Simulation summary

Q: What does optB88-vdW//rev-vdW-DF2 give for the reaction Ru(hfac)2* + O* → Ru(CF3C(O)CC(CF3)O)(hfac)* + OH* on Ru(0001) (hfac: hexafluoroacetylacetonate) (remark: this method puts whole depositions too far uphill)?
A: The reaction energy relative to isolated adsorbed species, without coadsorbate interactions is 0.90 eV.

Task: estimate the r²SCAN result for Ir (Fm-3m, no. 225) (relaxed [100] tensile loading at a fixed hydrostatic pressure of 8 GPa, with the pressurized crystal as the stress and strain reference).
Answer: transverse strain ε_[010] under an applied tensile strain of 1% -0.3 %, transverse strain ε_[010] under an applied tensile strain of 2.5% -0.7 %, transverse strain ε_[010] under an applied tensile strain of 5% -1.3 %, transverse strain ε_[010] under an applied tensile strain of 7.5% -1.8 % and transverse strain ε_[010] under an applied tensile strain of 10% -2.4 %

Task: estimate the r2SCAN+rVV10 result for one NH3 molecule in hydrogenated amorphous carbon (a-C:H, 36 at.% H, C96H54 cell) (at rest in the lowest-energy site of one cell, centered 2.57 Å from the nearest atom of the pristine glass, shortest H–H contact 2.25 Å) (remark: the glass is a bond-switching model; for the intact gas, which may also react with the glass).
Answer: 7th highest guest harmonic frequency in the frozen-host approximation 280 cm⁻¹, 8th highest guest harmonic frequency in the frozen-host approximation 200 cm⁻¹, 9th highest guest harmonic frequency in the frozen-host approximation 170 cm⁻¹, 10th highest guest harmonic frequency in the frozen-host approximation 140 cm⁻¹, 11th highest guest harmonic frequency in the frozen-host approximation 90 cm⁻¹ and 12th highest guest harmonic frequency in the frozen-host approximation 60 cm⁻¹

Q: What does HISS give for a substitutional nitrogen impurity (N_O) in amorphous InGaZnO4 prepared by melt quenching at 3 K/ps (O site originally coordinated by Zn (1.98 Å) and three In (2.15, 2.17 and 2.19 Å)) (remark: a learned potential made the glass; not checked against measurements, and a related check on crystals missed; one site in one model)?
A: The O vacancy filling energy relative to ½N2 (q = 0 empty, q = -1 filled, EF at the CBM, negative if exothermic) is -0.37 eV and the O vacancy filling energy relative to ½N2 (q = +2 empty, q = -1 filled, EF at the CBM, negative if exothermic) is -0.44 eV.

Q: What does RPBE//rev-vdW-DF2 give for the reaction Al(Me-amd)(CH3)* → Al(Me-amd)* + CH3* on Al-terminated RuAl(100) (Me-amd: N,N'-dimethylacetamidinate)?
A: The Ea from the adsorbed reactant is 1.14 eV.

Q: What does HSE06 on r2SCAN+rVV10 geometries give for tetragonal (P42/nmc) ZrO2 co-doped with Al on 6.25% and Gd on 6.25% of the cation sites, with compensating vacancies on 3.12% of the O sites (fully relaxed Zr28Al2Gd2O62 supercell, one special quasi-random structure) (remark: not checked against measurements; 4f levels left out)?
A: The computed VBM–CBM gap (counting any defect levels) is 5.51 eV.

Q: What does RPBE//rev-vdW-DF2 give for CHCO* dissociation into CH* and CO* on W(110)?
A: The Ea from the adsorbed reactant is 0.82 eV.

Q: What does PBEsol ΔSCF on r2SCAN+rVV10 geometries give for an N atom (in C8H25HfN4; bonded to H, 2 C and Hf; donating an H bond to O) of reacted Hf(NMe2)4 (turned into C8H25HfN4 (with H from the slab, on Hf and O)) on monoclinic HfO2(001) hydroxylated to 7.6 bridged OH groups/nm² (surface coverage 0.95 nm⁻²) (remark: not checked against measurements; other products may be lower)?
A: The core-level shift (CLS) of N 1s referenced to the N atom with 2 C and one Hf as nearest neighbors in an isolated Hf(NMe2)4 molecule is 1.58 eV.

Task: estimate the r²SCAN result for an In atom (neighbours O at 2.03, 2.09, 2.13, 2.19 and 2.30 Å; nearest metal Ga at 2.83 Å; 2.17 Å from the defect) at an O vacancy (charge +2; the missing O was bonded to 1 In and 2 Ga; nearest metals In at 2.2 Å, Ga at 2.7 Å, Ga at 2.8 Å, In at 3.3 Å and Ga at 3.5 Å) in a-InGaZnO (In:Ga:Zn = 1:4:1) (remark: such values missed their lab check, which had only other elements; a learned potential made the glass).
Answer: ¹¹⁵In quadrupole coupling C_Q (eQV_zz/h) -307 MHz and electric field gradient asymmetry parameter 0.60

Q: What does r2SCAN-D4//PBE0-D3(BJ) give for the gas-phase reaction AsMe2(SMe) → AsMe2 + SMe (remark: not checked against measurements)?
A: The enthalpy of bond dissociation at 298 K is 244.8 kJ mol⁻¹.

Task: estimate the r²SCAN result for GaN (P63mc, no. 186) (B4 structure, fully relaxed (pure) shear in the (10-10)[0001] system) (remark: past the first instability in r2SCAN).
Answer: stored elastic energy under 35% shear deformation 389.5 meV per atom and stored elastic energy under 36.8% shear deformation 422.3 meV per atom

Q: What does r2SCAN+rVV10 give for pseudomorphic Rh on Zn(0001) (2 monolayers)?
A: The E_vac − EF is 5.48 eV, the d_min between first-ML atoms and substrate Zn is 2.64 Å, the net atomic charge from Bader analysis, per first-layer atom is -0.12 e, the magnitude of the topmost atomic layer's Hirshfeld magnetic moment per atom (spin only) is 0.34 μ_B and the d-band centre of the outermost atomic layer, referenced to the Fermi energy is -2.05 eV.